{"formula": "LiBe3AlS5", "sg": "Pna21", "xc": "r²SCAN", "density [g/cm³]": 2.25, "energy above competing phases [meV/atom]": 44, "cohesive energy [eV/atom]": 4.41}
{"formula": "disilver tungstate", "sg": "Cc", "observed": "Ag2WO4 (high-temperature, Pnn2): density = 7.88 g/cm³", "xc": "r²SCAN", "density [g/cm³]": 8.06, "cohesive energy [eV/atom]": 4.95}
{"formula": "PdHfTe2", "sg": "P3m1", "xc": "r2SCAN+rVV10", "density [g/cm³]": 8.08, "energy above competing phases [meV/atom]": 29, "cohesive energy [eV/atom]": 4.85}
{"formula": "CaPd3Zn2", "sg": "P6/mmm", "xc": "GGA-PBEsol", "density [g/cm³]": 7.84, "states at Fermi level [per eV per atom]": 0.30}
{"formula": "ReCuAl", "sg": "P4/nmm", "xc": "r2SCAN+rVV10", "density [g/cm³]": 11.68, "energy above competing phases [meV/atom]": -3, "cohesive energy [eV/atom]": 5.56, "states at Fermi level [per eV per atom]": 0.30}
{"formula": "Ti3InC2", "sg": "R3m", "xc": "GGA-PBEsol", "density [g/cm³]": 5.97, "states at Fermi level [per eV per atom]": 0.24}
{"formula": "LiAu(OH)2", "sg": "Ibam", "xc": "r2SCAN+D4", "density [g/cm³]": 5.98, "energy above competing phases [meV/atom]": 83}
{"formula": "TaO2(ClO2)", "sg": "P2", "xc": "r2SCAN+rVV10", "density [g/cm³]": 5.20, "cohesive energy [eV/atom]": 5.14}
{"formula": "RbNbO2Cl2", "sg": "Amm2", "xc": "r²SCAN", "density [g/cm³]": 3.53, "cohesive energy [eV/atom]": 4.96}
{"formula": "RbNaBaH4", "sg": "I4mm", "xc": "rev-vdW-DF2", "density [g/cm³]": 3.19, "energy above competing phases [meV/atom]": 9}
{"formula": "D022 vanadium trialuminide", "xc": "GGA-PBE", "density [g/cm³]": 3.71, "energy above competing phases [meV/atom]": -94, "cohesive energy [eV/atom]": 4.21, "states at Fermi level [per eV per atom]": 0.22}
{"formula": "CsZn4SnAs2", "sg": "P-6m2", "xc": "r²SCAN", "density [g/cm³]": 5.64, "energy above competing phases [meV/atom]": 58, "cohesive energy [eV/atom]": 2.21, "states at Fermi level [per eV per atom]": 0.19}
{"formula": "Cs2CrCl6", "sg": "Fm-3m", "xc": "r2SCAN+rVV10", "density [g/cm³]": 3.43, "energy above competing phases [meV/atom]": 31, "cohesive energy [eV/atom]": 3.29}
{"formula": "palladium(II) selenite", "sg": "P21/m", "xc": "r2SCAN+rVV10", "density [g/cm³]": 5.16, "energy above competing phases [meV/atom]": 5, "cohesive energy [eV/atom]": 3.84}
{"formula": "TiFeSb", "sg": "F-43m", "xc": "r²SCAN", "density [g/cm³]": 6.94, "energy above competing phases [meV/atom]": 22, "cohesive energy [eV/atom]": 4.32, "states at Fermi level [per eV per atom]": 0.40}
{"formula": "NaLiB2O4", "sg": "R3", "xc": "r²SCAN", "density [g/cm³]": 2.43, "cohesive energy [eV/atom]": 5.75}
{"formula": "Cs2AuOH", "sg": "P21/m", "xc": "r2SCAN+rVV10", "density [g/cm³]": 5.56, "energy above competing phases [meV/atom]": 38, "cohesive energy [eV/atom]": 3.08}
{"formula": "chromium disilicide", "sg": "I4/mmm", "observed": "CrSi2 (hexagonal, P6222): density = 4980 kg/m³", "xc": "GGA-PBEsol", "density [g/cm³]": 5.16, "states at Fermi level [per eV per atom]": 0.10}
{"formula": "Li2AlSi", "sg": "F-43m", "xc": "r²SCAN", "density [g/cm³]": 1.92, "energy above competing phases [meV/atom]": 213, "cohesive energy [eV/atom]": 2.90, "states at Fermi level [per eV per atom]": 0.57}
{"formula": "praseodymium oxyselenide", "sg": "P-3m1", "observed": "density = 6.65 g/cm³ (hexagonal)", "xc": "r²SCAN", "density [g/cm³]": 6.47, "energy above competing phases [meV/atom]": -121}
{"formula": "Th2PtGe2", "sg": "P63mc", "xc": "r²SCAN", "density [g/cm³]": 10.91, "energy above competing phases [meV/atom]": 17, "cohesive energy [eV/atom]": 6.12, "states at Fermi level [per eV per atom]": 0.09}
{"formula": "15R-zinc monosulfide", "observed": "ZnS (phase not stated): cohesive energy = 3.16 eV per atom; ZnS (wurtzite, P63mc): density = 4.1 g/cm³ (300 K)", "xc": "r²SCAN", "density [g/cm³]": 4.13, "energy above competing phases [meV/atom]": -598, "cohesive energy [eV/atom]": 3.19}
{"formula": "LiLu2S4", "sg": "Fd-3m", "xc": "r²SCAN", "density [g/cm³]": 4.98, "energy above competing phases [meV/atom]": 165, "cohesive energy [eV/atom]": 5.01, "states at Fermi level [per eV per atom]": 0.59}
{"formula": "Tc3B4C", "sg": "P63/mmc", "xc": "r²SCAN", "density [g/cm³]": 7.92, "energy above competing phases [meV/atom]": 78, "cohesive energy [eV/atom]": 6.70, "states at Fermi level [per eV per atom]": 0.29}